DFT results

* MoCl₅ on amorphous SiO₂ with 4.1 Si-CH₃ groups/nm², molecular adsorbate, areal density 0.69 nm⁻²: r²SCAN+rVV10 (remark: one small patch, and a learned potential made the glass) deformation energy of the surface 0.01 eV, deformation energy of the adsorbate 0.05 eV, interaction energy of the strained adsorbate and surface in the distortion/interaction analysis -0.60 eV, non-local dispersion part of the adsorption energy -0.36 eV, change in vibrational zero-point energy (ZPE) due to adsorption 0.02 eV, harmonic wavenumber of the highest-frequency adsorbate mode 433 cm⁻¹